formula & symmetry & system & functional & result \\
\hline
ordered Ga$_{0.25}$Al$_{0.75}$As$_{0.75}$Sb$_{0.25}$ & Cm, #8 & - & PET-OMAD-S (machine-learned potential) & volume 24.2 Å3/atom \\
HfZr$_{2}$VN$_{4}$ & Pmm2, #25 & spins alternating (001) planes & GGA-PBE & net spin moment 0.00 μB/atom \\
rutile germania & P4$_{2}$/mnm, #136 & - & GGA-PBEsol & lowest zone-center optical phonon frequency (negative if imaginary) 150.8 1/cm \\
LaAu & Cmcm, #63 & +1% biaxial strain in the (001) plane, other dimensions held & GGA-PBEsol & lowest zone-center optical phonon frequency (negative if imaginary) 58.62 1/cm \\
PbGe11 & P3m1 & - & RPBE & formation energy 0.09 eV per atom \\
ordered Hf$_{0.5}$Zr$_{0.5}$SbI$_{0.5}$Cl$_{0.5}$ & - & 2D form & HSE03 & calculated bandgap 0.00 eV \\
ordered Sc$_{0.8}$Al$_{0.2}$N & R$\bar{3}$m, #166 & +3% biaxial strain in the (0001) plane & DFT-LDA & volume 10.8 Å3/atom \\
BaSrHf2O6 & P4/mmm & - & PET-MAD-S 1.6 (machine-learned potential) & bulk modulus 164 GPa \\